DFT results

DFT-LDA predicts that C₂LiO₂ (space group C2/m, #12) has an E_form of -1.21 eV per atom. PET-MAD-S 1.6 (machine-learned potential) predicts that As₃BIn₃N (space group Cm, #8) has an E_form of 0.00 eV per atom. DFT (PBEsol) gives BPbTm₃ (space group Pm3̄m, #221) an E_form of -0.28 eV per atom. mBEEF predicts that Co₅Cr (space group P4/mmm, #123) (remark: doubtful: it includes the strain energy of another functional's geometry) has an E_form of 0.05 eV per atom. DFT (PBEsol) gives CoCuMgZn (space group Pmmm, #47) an E_form of 0.02 eV per atom. r2SCAN meta-GGA predicts that O₂SrZn (space group Cmcm, #63) has an E_form of -2.32 eV per atom. r2SCAN meta-GGA gives BCCr₄ (space group P4/mbm, #127) an E_form of -0.02 eV per atom. SevenNet-0 (machine-learned potential) gives CrAg2 (space group Cmcm) (remark: not the ground state) an E_form of 0.32 eV per atom.